1. PdPtSi in P4/nmm: PBEsol+DMFT calculated band gap 0.00 eV
2. SiV7(100) in I4/mmm, 8.4 Å film: r²SCAN average DOS within approximately ±0.2 eV of the Fermi level 1.224 states/eV per atom
3. Mo2Ta5W5 in C2/m: HSE average DOS within approximately ±0.4 eV of the Fermi level 0.493 states/eV per atom
4. Al5CoCuPt in P4mm: HSE12s calculated band gap 0.00 eV
5. BiSSbTe2 in Cm, sheet, 2 layers: HSE06@PBE (remark: doubtful) EA 3.90 eV
6. Ba2Ga4Ge3Zn in P-4m2, neutral zinc-on-germanium antisite (4-fold site), 30-atom cell: HSE average DOS within approximately ±0.4 eV of the Fermi level 0.244 states/eV per atom
7. AuCu2La2 in P4/mbm, substitutional cadmium impurity at the copper site, 1 in 12: WC average DOS within approximately ±0.4 eV of the Fermi level 0.823 states/eV per atom
8. Hf2Te3 in R-3, neutral interstitial nitrogen, 30-atom cell: r²SCAN largest displacement of a host atom 0.533 Å
9. Ag2AsS4Tl(010) in I222, 6.8 Å film: r²SCAN E_vac − E_VBM 5.50 eV
10. chalcopyrite CdSiAs2 in I-42d, Au substituting for Cd, 1 in 10: vdW-DF-cx (remark: doubtful: it includes the strain energy of another functional's geometry) substitutional energy 0.91 eV
11. ordered NbWS3.5Te0.5 in P3m1, substitutional tantalum impurity at the tungsten site (site 2 of 2), 1 in 6: r2SCAN+D3(BJ) average DOS within approximately ±0.4 eV of the Fermi level 0.491 states/eV per atom
12. CaB2SiO6 in R-3: r²SCAN length of lattice vector a 4.624 Å, length of lattice vector c 15.32 Å